Simulation summary

crystal & symmetry & functional & result \\
\hline
Ba4BiSn3O12 & Im-3m & r²SCAN & mean Ba Bader volume 22.5 Å^3; mean Bi Bader volume 13.3 Å^3; mean Sn Bader volume 9.8 Å^3; mean O Bader volume 13.6 Å^3 \\
Y2CuZn & P4/mmm & r²SCAN & bare intraband plasma frequency ħω_p 4.21 eV; minimum unscreened ħω_p over polarizations 4.04 eV; first (lowest) plasmon energy 12.29 eV; quasi-static Q_LSPR (−ε_1/ε_2) at 633 nm 0.09; solar absorptance of an opaque sample 45 %; VLT (10 nm film) 39 % \\